First-principles data

Task: estimate the PET-MAD, by classical dynamics at 300 K result for AgScHf2O6 (P2/m) (temperature: 800).
Answer: linear thermal expansion coefficient at 300 K from molecular dynamics with a universal interatomic potential 5.6 ppm/°C

Task: estimate the PET-MAD, by classical dynamics at 300 K result for orthorhombic WNiB2 (tungsten nickel boride) (Pnma, orthorhombic) (temperature: 1600).
Answer: linear thermal expansion coefficient at 300 K from molecular dynamics with a universal interatomic potential 8.9 ppm/°C

Task: estimate the PET-OMat, by classical dynamics at 300 K result for Ba2NiNbO6 (R-3m) (temperature: 1600).
Answer: linear thermal expansion coefficient at 300 K from molecular dynamics with a universal interatomic potential 15.6 ppm/°C

Task: estimate the PET-MAD, by classical dynamics at 300 K result for B-V2O5 (temperature: 1600).
Answer: linear thermal expansion coefficient at 300 K from molecular dynamics with a universal interatomic potential 9.1 ppm/°C

Q: What does PET-MAD, by classical dynamics at 300 K give for orthorhombic BaThO3 (barium thorium oxide) (Pnma, orthorhombic) (temperature: 1600)?
A: The linear thermal expansion coefficient at 300 K from molecular dynamics with a universal interatomic potential is 10.2 ppm/°C.

Task: estimate the PET-OMat, by classical dynamics at 300 K result for orthorhombic CeYSc2O6 (cerium yttrium scandium oxide) (Pmn2_1, orthorhombic) (temperature: 2400).
Answer: linear thermal expansion coefficient at 300 K from molecular dynamics with a universal interatomic potential 11.5 ppm/°C

Task: estimate the PET-OMat, by classical dynamics at 300 K result for tetragonal Dy2ScS3 (dysprosium scandium sulfide) (I4/mmm, tetragonal) (temperature: 1200).
Answer: linear thermal expansion coefficient at 300 K from molecular dynamics with a universal interatomic potential 14.5 ppm/°C

Task: estimate the PET-MAD, by classical dynamics at 300 K result for Nb5Al3B (P63/mcm) (temperature: 2400).
Answer: linear thermal expansion coefficient at 300 K from molecular dynamics with a universal interatomic potential 8.8 ppm/°C

Q: What does PET-MAD, by classical dynamics at 300 K give for CaTiN2 (P2/c) (temperature: 800)?
A: The linear thermal expansion coefficient at 300 K from molecular dynamics with a universal interatomic potential is 11.6 ppm/°C.

Q: What does PET-MAD, by classical dynamics at 300 K give for monoclinic Ba3Ga2Al2O9 (barium gallium aluminum oxide) (C2, monoclinic) (temperature: 1200)?
A: The linear thermal expansion coefficient at 300 K from molecular dynamics with a universal interatomic potential is 8.3 ppm/°C.

Task: estimate the PET-MAD, by classical dynamics at 300 K result for orthorhombic TiVB3 (titanium vanadium boride) (Pmma, orthorhombic) (temperature: 1600).
Answer: linear thermal expansion coefficient at 300 K from molecular dynamics with a universal interatomic potential 9.8 ppm/°C

Task: estimate the PET-OMat, by classical dynamics at 300 K result for orthorhombic U4BeSi3 (uranium beryllium silicide) (Pmm2, orthorhombic) (temperature: 1200).
Answer: linear thermal expansion coefficient at 300 K from molecular dynamics with a universal interatomic potential 9.0 ppm/°C

Q: What does PET-OMat, by classical dynamics at 300 K give for trigonal CsFeMo2O8 (cesium iron molybdenum oxide) (P-3, trigonal) (temperature: 800)?
A: The linear thermal expansion coefficient at 300 K from molecular dynamics with a universal interatomic potential is 41.6 ppm/°C.

Task: estimate the PET-OMat, by classical dynamics at 300 K result for spinel Co3O4 (temperature: 1200).
Answer: linear thermal expansion coefficient at 300 K from molecular dynamics with a universal interatomic potential 8.2 ppm/°C